Calculated properties

Compound, Space group, Functional, Remark, Net moment [μB/atom]
thulium vanadium oxide (TmV₃O₉), No. 15, r2SCAN, 4f moments left out, 0.0
cadmium aluminum bismuth telluride (CdAlBiTe), No. 160, HSE06+D3, -, 0.0
hafnium gallium carbide (Hf₃GaC), No. 63, r2SCAN, -, 0.0
titanium manganese antimonide (TiMnSb), No. 129, r2SCAN, -, 0.0
terbium copper arsenide (TbCuAs₂), No. 129, r2SCAN, 4f moments left out, 0.0
intermetallic Ta₄Nb₅, No. 139, r2SCAN, -, 0.0
intermetallic Ba₃In₄Bi₄, No. 71, r2SCAN+rVV10, -, 0.0
SiTe, No. 69, r2SCAN+D4, -, 0.0
intermetallic Cs₃Hg₆Bi, No. 160, r2SCAN+rVV10, -, 0.0
intermetallic MnIr₂, No. 63, r2SCAN, -, 0.0
hafnium tungsten selenide (HfW₁₇Se₃₆), No. 187, r2SCAN+rVV10, -, 0.0
Sb2(TeO3)3, P21/c, HSE06, -, 0.0